Simulation summary

Q: What does HSEsol, of the electrons alone, at long wavelengths give for Tl2BaHfTe4 (I-42m)?
A: The birefringence is 0.236 and the refractive index is 2.906.

Task: estimate the r2SCAN result for Ti3ReO8 (P2/m).
Answer: largest atomic moment 0.84 μB, magnetisation 0.00 T and lead of parallel spins over the best other order -167 meV per magnetic atom

Q: What does r2SCAN give for Ti4N3 (Cmmm, No. 65)?
A: The volume is 11 Å³ per atom.

Q: What does HSE06 give for LaBiO2Te (Cmcm, No. 63)?
A: The theoretical least direct gap is 1.91 eV.